Task: estimate the PBEsol result for manganese copper nitride (Mn₇CuN₂) [P4/mmm] (remark: doubtful: the cell isn't fully relaxed).
Answer: E_f -0.25 eV/atom

Task: estimate the SOGGA11 result for Pt3ZnSb2 [Cmcm].
Answer: E_f -0.48 eV/atom

Task: estimate the OFR2 result for Ni3Ga [I4/mmm].
Answer: E_f -0.28 eV/atom

Q: What does HSE06 give for Ti2Pd2Co2ZnAl [P-4m2] (remark: doubtful: it includes the strain energy of another functional's geometry)?
A: The E_f is -0.47 eV/atom.